Simulation summary

Crystal  System  Method  Remark  Mean effective co-ordination number of gallium  Average Ga bond length [Å]  Average net Bader charge per Ga atom [e]  Mean number of cations bound to NH  Mean bond length of NH [Å]  Mean Bader charge of NH [e]
(0001)-cut slab of B4 (wurtzite, P63mc) ZnO with 7 cationic layers and vacuum on both sides  2×2 cell, with 2 × (OH⁻ added on the positive face and H⁺ added on the negative face), doped with 1 Ga for Zn and 1 N for O per 36 Å² cell, dopants in the outermost cation layer at the polarization's negative face  r2SCAN+rVV10  not checked against measurements  4.0  1.875  1.82  3  1.93  -1.05